Calculations on the reaction Ru(tmm)(CO)3 → Ru(tmm)(CO)2* + CO (Ru(tmm)(CO)3 = tricarbonyl(trimethylenemethane)ruthenium) at a full inhibitor layer of aniline (bound by aniline → aniline*; 3.3 per nm²) on amorphous HfO2 slab terminated by 6.7 F per nm² (1.19 nm² cell, gas at 10 Pa) with transition-state theory on rev-vdW-DF2//r2SCAN+rVV10 (remark: not checked against measurements; from a constrained structure, not a true saddle; one patch of a glass that a learned potential made; the slab has a lower form; with estimated vibrations) yield a log10 of the site-normalised net rate (s⁻¹) at 150 °C, parallel reactions not considered of -27.2, a log10 of the site-normalised net rate (s⁻¹) at 250 °C, parallel reactions not considered of -22.2 and a log10 of the site-normalised net rate (s⁻¹) at 350 °C, parallel reactions not considered of -18.7.
Calculations on the reaction MoO2Br* + H2 → MoHO2* + HBr on Cu2O(100) with a bridging-OH density of 5.6 nm⁻² (copper native-oxide model), holding the O-MoO2Br* left when MoO2Br2 reacts with O-H* and releases HBr (1.43 nm² cell, gas at 10 Pa) with transition-state theory on optB88-vdW//r2SCAN+rVV10 (remark: not checked against measurements) yield a log10 of the site-normalised net rate (s⁻¹) at 150 °C, parallel reactions not considered of -13.9, a log10 of the site-normalised net rate (s⁻¹) at 250 °C, parallel reactions not considered of -10.7, a log10 of the site-normalised net rate (s⁻¹) at 350 °C, parallel reactions not considered of -8.6 and a log10 of the site-normalised net rate (s⁻¹) at 450 °C, parallel reactions not considered of -7.0.
With transition-state theory on HSE06-D3(BJ)//r2SCAN+rVV10, we obtain for the reaction Ge-H* + Ru(EtCp)2 → Ge-Ru(EtCp)* + EtCpH (Ru(EtCp)2 = bis(ethylcyclopentadienyl)ruthenium) on H-terminated Si0.5Ge0.5(100)-(2×1) (one H per dimer atom) (1.22 nm² cell, gas at 10 Pa) (remark: r2SCAN+rVV10 missed its lab check on sticking probabilities; one random arrangement of the alloy) a log10 of the site-normalised net rate (s⁻¹) at 150 °C, parallel reactions not considered of -16.2, a log10 of the site-normalised net rate (s⁻¹) at 250 °C, parallel reactions not considered of -12.8, a log10 of the site-normalised net rate (s⁻¹) at 350 °C, parallel reactions not considered of -10.7 and a log10 of the site-normalised net rate (s⁻¹) at 450 °C, parallel reactions not considered of -9.3.
With transition-state theory on r2SCAN+rVV10, we obtain for the reaction O-H* + Ru(tmm)(CO)3 → O-Ru(CO)3(tmm·H)* (Ru(tmm)(CO)3 = tricarbonyl(trimethylenemethane)ruthenium) at a full inhibitor layer of pyridine (bound by pyridine → pyridine*; 1.9 per nm²), less one molecule per cell, on disordered RuO2 adlayer on Ru(0001) with surface OH coverage of 3.8 per nm² (model of native RuOx on Ru) (1.57 nm² cell, gas at 10 Pa) (remark: not checked against measurements; from a constrained structure, not a true saddle; its electronic state is in doubt; one patch of a glass that a learned potential made; other bonds change too; the product can fall back, so it assumes a further step that takes 1 s; the true top may be higher; with estimated vibrations) a log10 of the site-normalised net rate (s⁻¹) at 150 °C, parallel reactions not considered of -2.4, a log10 of the site-normalised net rate (s⁻¹) at 250 °C, parallel reactions not considered of -3.6 and a log10 of the site-normalised net rate (s⁻¹) at 350 °C, parallel reactions not considered of -5.2.
With transition-state theory on rev-vdW-DF2//r2SCAN+rVV10, we obtain for the reaction Hf(OiPr)4 → C12H27HfO4* + H* (by C-H scission; Hf(OiPr)4 = tetraisopropoxohafnium) at a full inhibitor layer of aniline (bound by aniline → C6H6N* + ½ H2; 5.4 per nm²) on bare Cu(111) (1.48 nm² cell, gas at 10 Pa) (remark: not checked against measurements; a higher saddle may lie on the way; a surface atom is drawn up, over an unknown barrier; an unconfirmed saddle; assumes that the H is carried off; the inhibitors move aside, over an unknown barrier; with estimated vibrations) a log10 of the site-normalised net rate (s⁻¹) at 150 °C, parallel reactions not considered of -23.6, a log10 of the site-normalised net rate (s⁻¹) at 250 °C, parallel reactions not considered of -19.8 and a log10 of the site-normalised net rate (s⁻¹) at 350 °C, parallel reactions not considered of -17.2.
With transition-state theory on HSE06-D3(BJ)//r2SCAN+rVV10, we obtain for the reaction Hf(MeCp)2Me(OMe) → Hf(MeCp)2(OMe)* + Me* (with one of the surface's OH pulled off it and onto the Hf in the product's settled form, so that the unit has no bond to the surface; Hf(MeCp)2Me(OMe) = methoxo(methyl)bis(methylcyclopentadienyl)hafnium) on amorphous InGaZnO4 with 6.9 OH per 100 Å² of surface (1.16 nm² cell, gas at 10 Pa) (remark: r2SCAN+rVV10 missed its lab check on sticking probabilities; a product has no bond to the surface, and might desorb; one patch of a glass that a learned potential made; the product can fall back, so it assumes a further step that takes 1 s; the slab has a lower form; with estimated vibrations) a log10 of the site-normalised net rate (s⁻¹) at 150 °C, parallel reactions not considered of 4.1, a log10 of the site-normalised net rate (s⁻¹) at 250 °C, parallel reactions not considered of 3.2, a log10 of the site-normalised net rate (s⁻¹) at 350 °C, parallel reactions not considered of 1.3 and a log10 of the site-normalised net rate (s⁻¹) at 450 °C, parallel reactions not considered of -1.3.
With transition-state theory on r2SCAN+rVV10, we obtain for the reaction N-H* + MoCl5 → N-MoCl4* + HCl at a full inhibitor layer of phenol (bound by phenol → C6H5O* + H*; 1.7 per nm²), less one molecule per cell, on amorphous Si3N4 with 4.3 NH2 and 4.3 NH per 100 Å² of surface (1.16 nm² cell, gas at 10 Pa) (remark: not checked against measurements; its edge-sharing tetrahedra may be unusually reactive; its electronic state is in doubt; one patch of a glass that a learned potential made; the slab has a lower form; with estimated vibrations) a log10 of the site-normalised net rate (s⁻¹) at 250 °C, parallel reactions not considered of 4.1, a log10 of the site-normalised net rate (s⁻¹) at 400 °C, parallel reactions not considered of 3.8 and a log10 of the site-normalised net rate (s⁻¹) at 550 °C, parallel reactions not considered of 2.9.
With transition-state theory on optB88-vdW//r2SCAN+rVV10, we obtain for the reaction C4H9S* → C4H9* + S* at a full inhibitor layer of butanethiol (bound by BuSH → C4H9S* + ½ H2; 6.5 per nm²) on clean NiAl (110) facet (0.92 nm² cell) (remark: r2SCAN+rVV10 missed its lab check on layers' densities and losses; the product can fall back, so it assumes a further step that takes 1 s; the products may lie far above their lowest places; with estimated vibrations) a log10 of the site-normalised net rate (s⁻¹) at 150 °C, parallel reactions not considered of -6.0, a log10 of the site-normalised net rate (s⁻¹) at 250 °C, parallel reactions not considered of -4.9, a log10 of the site-normalised net rate (s⁻¹) at 350 °C, parallel reactions not considered of -4.2 and a log10 of the site-normalised net rate (s⁻¹) at 450 °C, parallel reactions not considered of -3.7.
Calculations on the reaction Si-H* + Hf(NEtMe)4 → Si-Hf(NEtMe)3* + HNEtMe (Hf(NEtMe)4 = tetrakis(ethylmethylamido)hafnium) on Si(110) at 1 ML H coverage (one H on every top-layer Si) (1.25 nm² cell, gas at 10 Pa) with transition-state theory on HSE06-D3(BJ)//r2SCAN+rVV10 (remark: r2SCAN+rVV10 missed its lab check on sticking probabilities; a higher saddle may lie on the way; crowded by its periodic images) yield a log10 of the site-normalised net rate (s⁻¹) at 150 °C, parallel reactions not considered of -1.4, a log10 of the site-normalised net rate (s⁻¹) at 250 °C, parallel reactions not considered of -1.7, a log10 of the site-normalised net rate (s⁻¹) at 350 °C, parallel reactions not considered of -1.8 and a log10 of the site-normalised net rate (s⁻¹) at 450 °C, parallel reactions not considered of -1.9.
Calculations on the reaction [C2H5O]* + HfCl4 → Cl* + [C2H5O]HfCl3 at a full inhibitor layer of ethanol (bound by EtOH → C2H5O* + ½ H2; 7.8 per nm²), less one molecule per cell, on clean distorted cubic-phase TaN(100) (1.54 nm² cell, gas at 10 Pa) with transition-state theory on rev-vdW-DF2//r2SCAN+rVV10 (remark: not checked against measurements; a higher saddle may lie on the way; an unconfirmed saddle; in the adsorbed product the ligand only bridges to the surface; its electronic state is in doubt; the ideal slab's distortion is peculiar to this cell; with estimated vibrations) yield a log10 of the site-normalised net rate (s⁻¹) at 150 °C, parallel reactions not considered of -29.3, a log10 of the site-normalised net rate (s⁻¹) at 250 °C, parallel reactions not considered of -23.9 and a log10 of the site-normalised net rate (s⁻¹) at 350 °C, parallel reactions not considered of -20.2.
With transition-state theory on rev-vdW-DF2//r2SCAN+rVV10, we obtain for the reaction CoCp(CO)2 → C7H4CoO2* + H* (by C-H scission; CoCp(CO)2 = dicarbonyl(cyclopentadienyl)cobalt) on bare cobalt(0001) (0.84 nm² cell, gas at 10 Pa) (remark: this method missed its lab check on sticking probabilities; assumes that the H is carried off; other bonds change too; with estimated vibrations) a log10 of the site-normalised net rate (s⁻¹) at 150 °C, parallel reactions not considered of 4.0, a log10 of the site-normalised net rate (s⁻¹) at 250 °C, parallel reactions not considered of 4.2, a log10 of the site-normalised net rate (s⁻¹) at 350 °C, parallel reactions not considered of 4.2 and a log10 of the site-normalised net rate (s⁻¹) at 450 °C, parallel reactions not considered of 4.2.
Calculations on the reaction CCTBA → Co2(CO)5(C6H10)* + CO* (CCTBA = dicobalt hexacarbonyl tert-butylacetylene) at a full inhibitor layer of butanethiol (bound by BuSH → C4H9S* + ½ H2; 5.6 per nm²), less one molecule per cell, on clean TiN (100) facet (1.78 nm² cell, gas at 10 Pa) with transition-state theory on r2SCAN+rVV10 (remark: not checked against measurements; from a constrained structure, not a true saddle; its electronic state is in doubt; the final products' energy is unknown; the reference layer relaxed to a lower form; with estimated vibrations) yield a log10 of the site-normalised net rate (s⁻¹) at 150 °C, parallel reactions not considered of -53.9, a log10 of the site-normalised net rate (s⁻¹) at 250 °C, parallel reactions not considered of -44.0 and a log10 of the site-normalised net rate (s⁻¹) at 350 °C, parallel reactions not considered of -37.3.
With transition-state theory on HSE06-D3(BJ)//r2SCAN+rVV10, we obtain for the reaction O-[C3H9Si]* + InMe3 → O-InMe2* + [C3H9Si]Me (InMe3 = trimethylindium) at a full inhibitor layer of (dimethylamino)trimethylsilane (bound by SiMe3(NMe2) + H* → SiC3H9* + C2H7N; 2.7 per nm²) on amorphous Al2O3 with 7.2 OH per nm² (1.11 nm² cell, gas at 10 Pa) (remark: not checked against measurements; one patch of a glass that a learned potential made; the slab has a lower form; with estimated vibrations) a log10 of the site-normalised net rate (s⁻¹) at 150 °C, parallel reactions not considered of -15.6, a log10 of the site-normalised net rate (s⁻¹) at 250 °C, parallel reactions not considered of -12.8 and a log10 of the site-normalised net rate (s⁻¹) at 350 °C, parallel reactions not considered of -10.9.
Calculations on the reaction Mo(CO)6 → Mo(CO)5* + CO* at a full inhibitor layer of diethyl sulfide (bound by Et2S → C2H5S* + C2H5*; 2.6 per nm²) on bare molybdenum(110) (1.54 nm² cell, gas at 10 Pa) with transition-state theory on r2SCAN+rVV10 (remark: not checked against measurements; from a constrained structure, not a true saddle; other bonds change too; the inhibitors move aside, over an unknown barrier; the top may be a constrained point on the way into the layer; with estimated vibrations) yield a log10 of the site-normalised net rate (s⁻¹) at 150 °C, parallel reactions not considered of -11.0, a log10 of the site-normalised net rate (s⁻¹) at 250 °C, parallel reactions not considered of -9.5 and a log10 of the site-normalised net rate (s⁻¹) at 350 °C, parallel reactions not considered of -8.4.
With transition-state theory on optB88-vdW//r2SCAN+rVV10, we obtain for the reaction [C4H10O3P]* + Mo(PhEt)2 → [C4H10O3P]Mo(PhEt)* + PhEt (Mo(PhEt)2 = bis(ethylbenzene)molybdenum) at a full inhibitor layer of butylphosphonic acid (bound by BuPO3H2 + OH* → PC4H10O3* + H2O; 3.4 per nm²) on amorphous SiO2 with 4.1 OH per nm² (1.45 nm² cell, gas at 10 Pa) (remark: not checked against measurements; from a constrained structure, not a true saddle; one patch of a glass that a learned potential made; the constraint may raise the top; the products lie above the transition state; the separated products may be too high; the slab has a lower form; with estimated vibrations) a log10 of the site-normalised net rate (s⁻¹) at 250 °C, parallel reactions not considered of -17.6.
Calculations on the reaction MoO2Br* + H2 → MoHOBr(OH)* on amorphous Ta2O5 with 4.7 OH per nm², carrying the product of O-H* + MoO2Br2 → O-MoO2Br* + HBr (1.27 nm² cell, gas at 10 Pa) with transition-state theory on rev-vdW-DF2//r2SCAN+rVV10 (remark: not checked against measurements; one patch of a glass that a learned potential made; the precursor's own reaction is doubtful; the product can fall back, so it assumes a further step that takes 1 s; the reference surface relaxed to a lower form; the slab has a lower form; with estimated vibrations) yield a log10 of the site-normalised net rate (s⁻¹) at 150 °C, parallel reactions not considered of -19.4, a log10 of the site-normalised net rate (s⁻¹) at 250 °C, parallel reactions not considered of -17.9, a log10 of the site-normalised net rate (s⁻¹) at 350 °C, parallel reactions not considered of -16.9 and a log10 of the site-normalised net rate (s⁻¹) at 450 °C, parallel reactions not considered of -16.2.